{"formula": "Mg1 Pt1 Zn1", "sg": "Pm, No. 6", "xc": "DFT (PBEsol)", "phonon-limited resistivity at 300 K [μΩ cm]": 10.8}
{"formula": "AgAlS2", "sg": "P3m1", "xc": "hybrid DFT (HSE06)", "calculated band gap [eV]": 2.86, "measured": "AgAlS2 (chalcopyrite, I-42d): band gap 3.13 eV"}